DFT results

r2SCAN predicts that the recoil ejection of AlF from the surface of fluorinated α-Al2O3(1-102), with 8.2 terminal F and 8.2 bridging F per nm² (kick along the outward normal to the group AlF as a whole with ligands that it shared with its neighbours, which has 5 Al-O and 2 F-Al bonds to the surface and whose Al lies 3.19 Å below the highest atom, 1.22 nm² cell at 0 K) has an avg. Bader charge (bonded O neighbors, pre-kick) of -1.66 e.

HSE06 gives self-trapped holes (a peroxide at charge +2) in amorphous InGaZnO4 (on atoms within a few Å of an O site at the top of the valence band, originally bonded to Zn at 1.97 Å, Ga at 1.99 Å, In at 2.13 Å, Zn at 2.16 Å) (remark: a learned potential made the glass; not checked against measurements, and a related check on crystals missed; one site in one model) a (2+/0) thermodynamic transition level below the conduction band edge of 1.59 eV and a (2+/0) thermodynamic transition level above the valence band edge of 0.99 eV.

r²SCAN+rVV10 predicts that a free-standing (100) film of 6 cation layers cut from antipolar orthorhombic (Pbca) HfO2 (indexed on a 10.0 × 5.2 × 5.0 Å cell, at -1.5% biaxial strain, bare) (remark: not checked against measurements; the k-mesh can miss a band edge) has an IP (surface with the higher vacuum level) of 7.57 eV, an ionization energy of the surface with the lower vacuum level of 7.23 eV, an electron affinity (EA) at the higher-vacuum-level face of 3.47 eV, an electron affinity of the surface with the lower vacuum level of 3.13 eV and a calculated energy band gap (counting any surface states) of 4.1 eV.

PBEsol predicts that layered hexagonal (held flat) GaN with Ca on 25% of the cation sites and Si on 25% of the cation sites (stress-free, one quasi-random Ga24Ca12Si12N48 cell) (remark: not checked against measurements) has an energy relative to the wurtzite phase of 327.9 meV per formula unit.

B3LYP-D4/C-PCM predicts that the first intermediate in the aqueous cleavage of the Ti-N bond of Ti(OH)3-NHTi(OH)3 (a cluster model of the oxidised surface of a nitride of Ti) by H2SO4 (3 further explicit waters, etchant at 1 mol/L, its parts already together, a path on which the metal first binds the new group; at this point: with the bond whole and a new group other than water on the metal) has a Ti–N distance to the leaving group of 2.113 Å.

r2SCAN predicts that interfacial Ru at coincident Cu(111)/w-AlN(0001̄) (N-terminated) (solute at the most compressed of the Cu sites, 0.72 nm² of interface per solute, matching 13:9 surface unit cells, rotated 13.9°, AlN at -2.2% and -2.2% strain) (remark: not checked against measurements; an idealized interface, with no sites tried inside the AlN) has an energy change on moving the solute from a substitutional site in bulk Cu to the segregation site of -0.26 eV.

r²SCAN+rVV10 predicts that the etch step (*O)3Si(OH) + HF(g) + H2O(g) → (*O)2SiF(OH) + *OH + H2O(g) (HF breaking the Si-O back bond, with H2O as the proton's relay) on a-SiO₂ slab carrying 1.4 free OH per nm² of surface (surface Si with pre-reaction bonds to O of 1.62, 1.63, 1.65 and 1.66 Å, of which the 1.66 Å one breaks, lateral cell area 1.45 nm²) (remark: one patch of a glass that a learned potential made; one site of one small amorphous model; the surface is metastable, as it has a lower form) has a Si-F distance at the transition state (a bond that the reaction forms) of 2.10 Å, a O-H distance at the transition state (a bond that the reaction forms, shorter of two) of 1.28 Å, a O-H distance at the transition state (a bond that the reaction forms, longer of two) of 2.44 Å, a fluorine–hydrogen separation in the transition state for the bond that breaks of 1.07 Å, an oxygen–hydrogen separation in the transition state for the bond that breaks of 0.97 Å and a silicon–oxygen separation in the transition state for the bond that breaks of 1.73 Å.

r²SCAN on rescaled RPBE geometries gives the N–vacancy complex in Fe (elemental iron) in Im3̄m (FM state, N 5-fold coordinated to Fe) (remark: not checked against measurements; this functional tends to overestimate metals' moments) an Eb of interstitial N to the vacancy (no ZPE, Eb > 0 for attraction) of 0.38 eV and a N–vacancy binding energy (relative to interstitial N, positive for attraction, including RPBE zero-point energy) of 0.38 eV.

RPBE ΔSCF on r²SCAN+rVV10 geometries predicts that a Ti atom (in Cl2Ti; bonded to 2 Cl, and to 4 Ir of the surface) of the adsorbed product of the step TiCl3* → TiCl2* + Cl* (earlier: TiCl4 dissociates at its bond to Cl) on clean Ir(111) (surface concentration Γ = 0.98 nm⁻²) (remark: its lab check passed, but had no case like this; its calibration, in a metal, may not carry over; the product may have lower forms; less sure for a transition metal in a compound) has a Ti 2p3/2 BE (vs. EF, one-point calibration to experiment) of 454.68 eV.

rev-vdW-DF2 gives Ru(CH₃C(CH₂)CH₃)Cl(CO)₃ on Al-terminated RuAl(100) a longest C-O bond length in the adsorbate of 1.30 Å and a d(Ru–Cl) in the adsorbate of 2.66 Å.

rev-vdW-DF2 predicts that cyclic CH₂CHCHCHCHCH adsorbed on the Ru(101̄1) surface has a q_Bader(ads) of -0.40 e, a ΔΦ upon adsorption (1 adsorbate per 0.93 nm²) of -0.95 eV and a highest-frequency harmonic mode of the adsorbate of 3082 1/cm.

B2GP-PLYP-D3(BJ)//ωB97X-D3(BJ) predicts that the gas-phase dissociative ionization e⁻ + Si(NEtMe)(OMe)3 → Si(OMe)3⁺ + NEtMe + 2 e⁻ (remark: not checked against measurements) has a 0 K thermochemical threshold energy of 10.32 eV.

r²SCAN+rVV10 predicts that adsorbed W cluster of size n = 5 on Al(111) (unreacted with the surface) (remark: this method missed its lab check; rests on an intact structure that is metastable against reacting with the surface) has an energy of the heaped or upright form less the flat-lying form of 0.09 eV.

rev-vdW-DF2 gives a 4-atom Cu cluster on Si(100)-(2×1), with one NH2 and one H on each dimer, and every NH2 on the same side of the row (unreacted with the surface) (remark: the same calculation in r2SCAN+rVV10 missed its lab check; may include a change of the surface itself; an atom lies within the surface; rests on an intact structure that is metastable against reacting with the surface) an energy of the heaped or upright form less the flat-lying form of 0.01 eV.

HSE06 predicts that copper incorporated on the tin sublattice in rutile tin(IV) oxide in P4₂/mnm (remark: less sure for a partly filled d or f shell; the host's gap may be too narrow; this method missed its lab check) has a (1+/0) thermodynamic transition level above the valence band edge of 0.23 eV, a donor ionization energy (1+/0) of 2.63 eV, an acceptor ionization energy (0/1-) of 0.75 eV, a (0/1-) thermodynamic transition level below the conduction band edge of 2.11 eV, a (1-/2-) thermodynamic transition level above the valence band edge of 2.38 eV and a (1-/2-) thermodynamic transition level below the conduction band edge of 0.48 eV.

ωB97M-V/SMD//B3LYP-D4 gives Ge–Ge scission by F⁻ in aqueous media (germanium modeled as the GeH(OH)₂–GeH₃ cluster) (plus 3 explicit H2O, etchant conc. 1 M, proceeding associatively) (remark: this method missed its lab check) an electronic energy of the third intermediate relative to the separated reactants (with the bond broken and a new group on the center) of 36.4 kJ/mol, a ΔEel(TS4, H transfer) vs. separated reactants of 55.5 kJ mol⁻¹ and an electronic energy of the product complex relative to the isolated reactants of -41.9 kJ mol⁻¹.

transition-state theory on ωB97M(2)//PBE0-D3(BJ) with Lindemann falloff predicts that the gas-phase reaction Pt(MeCp)(CH3)3 → Pt(MeCp)(CH3) + C2H6 (remark: the same calculation in ωB97M-V missed its lab check on main-group rates) has a log10 k (s⁻¹) at 300 °C in 100 Pa N₂ of -5.4.

PBE0-D3(BJ)//ωB97X-D3(BJ) gives the gas-phase reaction e + GeBrI → GeI + Br⁺ + 2e (remark: not checked against measurements) a 0 K thermochemical threshold energy of 15.14 eV.

scalar-relativistic LDA predicts that a pair of neutral Ti and Zr atoms in vacuum (spin-polarized (unrestricted), lowest state found) (remark: unlike r2SCAN's) has a difference between the numbers of majority- and minority-spin electrons at 1.6 Å of 2.

HSE06 gives free-standing 2H-WS₂ monolayer with an Ni interstitial inside the layer (remark: the same atoms are lower as another defect; not checked against measurements) a binding energy of the free neutral atom to the sheet (positive if bound) of -4.19 eV.

r2SCAN predicts that the Rh2Si-terminated MnP-type RhSi(101) / 7 atomic planes of N-terminated rock-salt TiN(111) / Rh2Si-terminated MnP-type RhSi(101) junction (layers named in order from the bottom, domain matching 4:14:4 in surface cells, strain within 3.8%, close-packed rows offset in azimuth by 8° then 8° relative to the preceding layer, two leads crystallographically aligned) (remark: an idealized interface; a lower structure may exist) has an interfacial separation between TiN and the underlying RhSi of 1.82 Å, a minimum Si-N distance at the interface between the lower RhSi and the TiN of 1.73 Å, a minimum Si-Ti distance at the interface between the lower RhSi and the TiN of 2.73 Å, a minimum Rh-N distance at the interface between the lower RhSi and the TiN of 1.97 Å and a minimum Rh-Ti distance at the interface between the lower RhSi and the TiN of 2.90 Å.

LAK on r²SCAN geometries predicts that an O atom (bonded to 1 In and 2 Ga; to 1 In and 3 Ga without the defect; 2.55 Å from the defect) at an O vacancy holding two H (charge 0; as two H on metals; the missing O was bonded to 3 Ga; nearest metals Ga at 1.8 Å, Ga at 2.0 Å, Ga at 2.4 Å, Ga at 2.8 Å and Zn at 3.2 Å) in a-In–Ga–Zn–O with cation ratio In:Ga:Zn = 1:4:1 (remark: such values missed their lab check; a learned potential made the glass) has an electric quadrupole coupling constant C_Q of the O-17 nucleus of 3.59 MHz.

r²SCAN+rVV10 predicts that H2 adsorbed on a full inhibitor layer of benzaldehyde (bound by benzaldehyde → C7H5O* + ½ H2; 2.0 per nm²) on clean W(110) (A = 1.48 nm² per cell) (remark: this method missed its lab check on layers' densities and losses) has a molecular ΔE_ads (negative for binding) of -0.13 eV.

ωB97M-V//ωB97X-D3(BJ) predicts that the gas-phase dissociation Hhfac⁻ → CF3C(O)CHC(CF2)OH⁻ + F (parent molecule: hexafluoroacetylacetone (enol)) (remark: not checked against measurements) has a dissociation energy at 0 K of 3.74 eV.